First-principles data

1. tetragonal aluminium niobate (AlNbO4) [P-4m2, tetragonal]: optB86b-vdW (remark: doubtful) direction-averaged hole mass m_h (harmonic mean) 1.052 m_0
2. monoclinic ordered Mg0.875Cd0.125O [P2/m, monoclinic]: GGA-PBE (remark: doubtful) direction-averaged hole mass m_h (harmonic mean) 1.327 m_0
3. trigonal Hf3S5Se [P3m1, trigonal]: LDA direction-averaged hole mass m_h (harmonic mean) 0.281 m_0
4. tetragonal SnTiCa2O6 [P4/mmm, tetragonal], at a pressure of 12 GPa: GGA-PBEsol (remark: doubtful) direction-averaged hole mass m_h (harmonic mean) 1.089 m_0
5. monoclinic V2BiLiO7 [C2, monoclinic]: GGA-PBEsol direction-averaged hole mass m_h (harmonic mean) 1.344 m_0
6. MgCdSnGeO6 [R3]: r²SCAN direction-averaged hole mass m_h (harmonic mean) 1.914 m_0
7. rhombohedral ordered AlP0.2As0.8 [R3m, rhombohedral]: LDA direction-averaged hole mass m_h (harmonic mean) 0.256 m_0
8. trigonal YIn2ScN4 [P3m1, trigonal]: GGA-PBEsol direction-averaged hole mass m_h (harmonic mean) 1.121 m_0, VRH shear modulus G 37.30 GPa, Young's modulus (Voigt–Reuss–Hill average) 101.2 GPa, c11 206.2 GPa, c12 118.0 GPa
9. monoclinic CuLi2TeS3I [Cm, monoclinic], biaxially strained by +2% in the (010) plane, cell otherwise fixed: PBE+D3 direction-averaged hole mass m_h (harmonic mean) 0.765 m_0
10. tetragonal Ga2CdGeN4 [I-4, tetragonal]: GGA-PBEsol direction-averaged hole mass m_h (harmonic mean) 0.294 m_0
11. trigonal Mo2SSe2Te [P3m1, trigonal], (0001) biaxial strain, ε = +1%: LDA direction-averaged hole mass m_h (harmonic mean) 0.902 m_0
12. YGa4N5 [R-3m]: r²SCAN direction-averaged hole mass m_h (harmonic mean) 0.922 m_0
13. monoclinic ZnMg2O3 [C2/m, monoclinic], biaxially strained by -3% in the (001) plane, cell otherwise fixed: GGA-PBEsol (remark: doubtful) direction-averaged hole mass m_h (harmonic mean) 1.408 m_0
14. trigonal Al2InScO6 [P-3m1, trigonal]: LAK direction-averaged hole mass m_h (harmonic mean) 1.619 m_0
15. rutile hafnia: rSCAN direction-averaged hole mass m_h (harmonic mean) 1.925 m_0
16. tetragonal ZrAl2PbO6 [P4/mmm, tetragonal]: SCAN (remark: doubtful) direction-averaged hole mass m_h (harmonic mean) 0.475 m_0
17. rhombohedral Al6N5As [R32, rhombohedral]: r²SCAN+rVV10 direction-averaged hole mass m_h (harmonic mean) 0.369 m_0
18. orthorhombic ordered Hf0.25Zr0.75O2 [Pmm2, orthorhombic], -1.6% strain applied along the [010] axis: RPBE direction-averaged hole mass m_h (harmonic mean) 1.206 m_0
19. rhombohedral GeBiSbTe4 [R3m, rhombohedral], (0001) biaxial strain, ε = -0.5%: rev-vdW-DF2 (remark: doubtful: the gap is so narrow that the bands may be inverted) direction-averaged hole mass m_h (harmonic mean) 1.134 m_0
20. monoclinic Hf2ZrPb3O9 [Cm, monoclinic]: LDA+U (remark: doubtful) direction-averaged hole mass m_h (harmonic mean) 0.852 m_0
21. corundum-type gallium(III) oxide, (11-20) biaxial strain, ε = -1%: GGA-PBE (remark: doubtful) direction-averaged hole mass m_h (harmonic mean) 1.391 m_0
22. CdSnSiGeO7 [P1], +2.4% uniaxial strain along [010], other dimensions held: GGA-PBEsol (remark: doubtful) direction-averaged hole mass m_h (harmonic mean) 2.695 m_0
23. tetragonal Mg2Na2CS [P4mm, tetragonal], (001) biaxial strain, ε = -1.5%: GGA-PBEsol (remark: doubtful) direction-averaged hole mass m_h (harmonic mean) 1.533 m_0
24. Zn2GaAl3O8 [Cm]: LDA (remark: doubtful) direction-averaged hole mass m_h (harmonic mean) 1.517 m_0
25. CdI2-type hafnium disulphide, +1% strain applied along the [1-100] axis: GLLB-SC direction-averaged hole mass m_h (harmonic mean) 0.740 m_0
26. Zn3Bi2S2Cl8 [C2/m]: LDA direction-averaged hole mass m_h (harmonic mean) 1.331 m_0, VRH shear modulus G 18.07 GPa, Young's modulus (Voigt–Reuss–Hill average) 48.62 GPa, isotropic Poisson ratio (VRH) 0.346
27. Ga8Se7S [Pm]: LDA direction-averaged hole mass m_h (harmonic mean) 0.214 m_0
28. rhombohedral Ti2Si3C5 [R3m, rhombohedral], uniaxially strained by +1.6% along [1-100], zero transverse strain: r²SCAN direction-averaged hole mass m_h (harmonic mean) 0.726 m_0, strain energy per atom 3.347 meV per atom, uniaxial stress (tension positive) 5.967 GPa
29. tetragonal thallium tetrafluoroaluminate (TlAlF4) [I4/mcm, tetragonal], (110) biaxial strain, ε = +0.75%: PW91 (remark: doubtful) direction-averaged hole mass m_h (harmonic mean) 1.311 m_0
30. monoclinic ordered Hf0.5Zr0.5O2 [Pc, monoclinic], at a pressure of 12 GPa: rVV10 direction-averaged hole mass m_h (harmonic mean) 1.453 m_0
31. monoclinic In2Sc5N7 [C2/m, monoclinic]: GGA-PBE direction-averaged hole mass m_h (harmonic mean) 0.531 m_0
32. PbCaZr2O6 [I-42m]: WC direction-averaged hole mass m_h (harmonic mean) 1.335 m_0